First-principles data

crystal	case	theory	remark	integrated spin magnetization in the atom's Voronoi volume [electrons]
Si	single vacancy next to Sn on a lattice site, charge 0, spin 1, about D3d symmetry, nucleus: Si with 4 Si at 2.35 to 2.36 Å, 3.89 Å from the atom with the most spin, mean of 12 alike	r²SCAN on HSE06 geometries	the ground state is unsure	0.020